DFT results

Compound, Symmetry, System, Method, Result
Sc2Te(100), "C2/m, No. 12", 7.5 Å thick film, PBEsol, workfunction 3.57 eV
Mg3Ir2CuIn3(10-10), "P-62m, No. 189", 6.6 Å thick film, TM, D(E) averaged from about 0.2 eV below to about 0.2 eV above E_F 0.450 states/eV per atom